First-principles data

rev-vdW-DF2 predicts that N2 on CH2CHCH2-precovered Rh(111) (3.0 CH2CHCH2/nm²) (1.01 nm² cell) has a d_min(N–Rh), adsorbate N to surface Rh of 1.90 Å and an intra-adsorbate N–N bond length of 1.12 Å.